When Ba2LaTaO6 (R-3) (+1.5% uniaxial strain along [1-100], other dimensions held) is calculated with HSE06, the mean NN distance is 2.189 angstrom, the minimum first-shell distance around O is 2.003 angstrom and the distance from O to its farthest first-shell neighbor is 2.008 angstrom.

When beta-gallium(II) sulfide (P63/mmc) (+6.75% shear strain between [11-20] and [1-100]) is calculated with HSE06+D3, the mean NN distance is 2.306 angstrom, the minimum first-shell distance around S is 2.306 angstrom and the distance from S to its farthest first-shell neighbor is 2.350 angstrom.

When FeRh4ZnCd2 (P4/mmm) (on the lattice of FeRh4ZnIn2) is calculated with PBEsol, the mean NN distance is 2.666 angstrom and the mean Cd-site bond distance (CN = 8) is 2.671 angstrom.

When GeSi3C3Sn (P3m1) (-3% uniaxial strain along [0001], other dimensions held) is calculated with r²SCAN, the mean NN distance is 1.969 angstrom, the minimum first-shell distance around Sn is 2.098 angstrom and the distance from Sn to its farthest first-shell neighbor is 2.170 angstrom.